First-principles data

Crystal, System, Method, Remark, ΔE_form (ref. NH3(g) and H2(g)) [eV]
NH2 adsorbed on Ru(10-15) precovered with 1.8 (Cp) per nm², 1.69 nm² cell, RPBE//rev-vdW-DF2, the same calculation in rev-vdW-DF2 missed its lab check on clean surfaces, -0.60